Simulation summary

Q: What does rev-vdW-DF2 give for the surface reaction CH$_{3}$CO_ads → CH$_{3}$C_ads + O_ads on single-crystal Rh(100) (remark: not checked against measurements)?
A: The energy of reaction with all species adsorbed separately is -0.05 eV.

Task: estimate the rev-vdW-DF2 result for breakdown of CCH$_{2}$CH$_{2}$CCCHCHC* into CCH$_{2}$CH$_{2}$C* and CCHCHC* on an Ir(111) surface carrying a preadsorbed N layer of 3.9 atoms per nm² (simulation cell of 1.03 nm² in the surface plane) (remark: not checked against measurements).
Answer: energy of reaction with all species adsorbed separately 0.12 eV

Q: What does RPBE//rev-vdW-DF2 give for the elementary step TiF4(ads) + SiI3(ads) → TiF3(ads) + SiFI3(ads) on Si/Ti-terminated C54 TiSi2(131) (a < b < c axis setting) (remark: this method puts whole depositions too far uphill; an adsorbate has partly split; close to its periodic image, so may depend on the cell's size)?
A: The energy of reaction with all species adsorbed separately is 0.24 eV.

Task: estimate the PBE0-D3(BJ) on r²SCAN+rVV10 geometries result for the reaction Zr-O + CH3OH → Zr-OCH3 + H-O of one molecule with one Zr-O bond in ZrO$_{2}$ glass (one bond selected for low E$_{TS}$, r = 2.01 Å, CN(attacked Zr) = 7 O, CN(leaving O) = 2 Zr, θ(Zr–O–Zr) = 150°) (remark: the same calculation in r2SCAN+rVV10 missed its lab check on reaction energies; a learned potential made the glass; other bonds change too; the search is unsure in glasses with a metal; the molecule falls apart with no barrier; includes a lasting rearrangement of the glass).
Answer: E(product) − E(empty glass) − E(free molecule) -0.07 eV

Task: estimate the rev-vdW-DF2 result for the cleavage of CH$_{3}$ from Si(CH$_{3}$)$_{2}$(OC(CH$_{3}$)(CHC(CH$_{3}$)(O))) to form Si(CH$_{3}$)(OC(CH$_{3}$)(CHC(CH$_{3}$)(O))) on Cu(111) (reactant and both products adsorbed) (remark: not checked against measurements).
Answer: energy of reaction with all species adsorbed separately 0.88 eV

Task: estimate the r²SCAN on r²SCAN+rVV10 geometries result for the reaction Nb-O + H2 → Nb-H + H-O of one molecule with one Nb-O bond in Nb$_{2}$O$_{5}$ glass (for cleavage of one 3.99 Å bond selected for a low transition-state energy, where the attacked Nb has 6 O neighbors and the departing O has 2 Nb neighbors, with angles of 55° and 167° to the bond at that O) (remark: the same calculation in r2SCAN+rVV10 missed its lab check on reaction energies; a learned potential made the glass; other bonds change too; the search is unsure in glasses with a metal; reducing the cations instead may be far more favourable; the attacked bond doesn't fully break; counted from a lower form of the glass).
Answer: E(product) − E(empty glass) − E(free molecule) 0.42 eV

Q: What does r²SCAN+rVV10//rev-vdW-DF2 give for the reaction Co(tmeda)Cl$_{2}$* + SiI$_{3}$* → Co(tmeda)Cl* + SiClI$_{3}$* on Co/Si-terminated CoSi$_{2}$(110) (tmeda: tetramethylethylenediamine) (remark: this method puts whole depositions too far uphill)?
A: The energy of reaction with all species adsorbed separately is 0.55 eV.

Q: What does RPBE//rev-vdW-DF2 give for the reaction CH3N(CH3)CH2CHNCH3* → CH3N(CH3)CH2CHNCH2* + H* on Al-terminated NiAl(100) (remark: not checked against measurements)?
A: The energy of reaction with all species adsorbed separately is 0.01 eV.